Relaxed structures from a DFT study of the reaction NiCp(NO)* → Ni(NO)* + (Cp)* on Al/Ni-terminated NiAl(110) precovered with 10.7 H per nm²

They can include metastable forms and reference structures, such as a clean host or a free molecule. Learned potentials proposed many of the starting structures, and made any amorphous part.

A slab (Al32H10Ni32), relaxed in rev-vdW-DF2 with the first 32 atoms held:
74
Lattice="9.9787 0 0 -3.3262 9.408 0 0 0 25" pbc="T T F"
Ni 0 0 6
Al 2.495 0 6
Ni 4.989 0 6
Al 7.484 0 6
Al -0.832 2.352 6
Ni 1.663 2.352 6
Al 4.158 2.352 6
Ni 6.652 2.352 6
Ni -1.663 4.704 6
Al 0.832 4.704 6
Ni 3.326 4.704 6
Al 5.821 4.704 6
Al -2.495 7.056 6
Ni 0 7.056 6
Al 2.495 7.056 6
Ni 4.989 7.056 6
Al 0.832 1.176 8.037
Ni 3.326 1.176 8.037
Al 5.821 1.176 8.037
Ni 8.316 1.176 8.037
Ni 0 3.528 8.037
Al 2.495 3.528 8.037
Ni 4.989 3.528 8.037
Al 7.484 3.528 8.037
Al -0.832 5.88 8.037
Ni 1.663 5.88 8.037
Al 4.158 5.88 8.037
Ni 6.653 5.88 8.037
Ni -1.663 8.232 8.037
Al 0.832 8.232 8.037
Ni 3.326 8.232 8.037
Al 5.821 8.232 8.037
Ni 0.01 0.015 10.05
Al 2.522 0.038 10.023
Ni 1.677 2.372 10.046
Al 4.175 2.4 10.045
Ni 6.67 2.361 10.02
Ni -0.096 7.063 9.988
Ni 5.009 0.021 10.068
Al 7.52 0.021 10.068
Al -0.82 2.347 10.112
Al 0.787 4.668 10.088
Ni 3.276 4.733 10.073
Al 5.776 4.697 10.091
Ni 8.292 4.7 10.108
Ni 4.951 7.029 10.14
Al 7.424 7.038 10.074
Al 2.49 7.085 10.085
H 0.885 6.536 11.097
Ni -1.592 8.31 11.894
Ni 3.376 1.22 11.98
Ni 3.321 8.319 12.039
Al 0.901 1.162 12.129
Al 5.828 1.205 12.063
Al 2.454 3.54 12.104
Al 7.428 3.512 12.054
Al 5.872 8.214 12.12
Ni 6.539 5.841 12.178
Al -1.012 5.959 12.195
Al 4.014 5.951 12.194
Ni 8.389 1.113 12.265
Ni -0.022 3.538 12.295
Ni 4.973 3.481 12.312
Ni 1.584 5.814 12.289
Al 0.824 8.295 12.288
H 7.105 0.246 13.037
H 3.723 2.529 13.033
H 8.681 2.673 13.08
H 0.287 5.042 13.125
H 5.341 5.003 13.075
H 1.04 2.796 13.239
H 9.426 0.399 13.252
H 6.051 2.777 13.256
H 7.555 5.804 13.388
